Compound	Functional	Conduction-band edge of In₀.₆₂₅Al₀.₁₂₅Ga₀.₂₅As₀.₅P₀.₅ above that of GaAs [eV]	Valence-band edge of GaAs above that of In₀.₆₂₅Al₀.₁₂₅Ga₀.₂₅As₀.₅P₀.₅ [eV]	Computed energy gap of GaAs [eV]	Computed energy gap of In₀.₆₂₅Al₀.₁₂₅Ga₀.₂₅As₀.₅P₀.₅ [eV]
GaAs/In₀.₆₂₅Al₀.₁₂₅Ga₀.₂₅As₀.₅P₀.₅, pseudomorphic on GaAs(001)	HSE06+SOC	-0.0987	0.128	1.30	1.33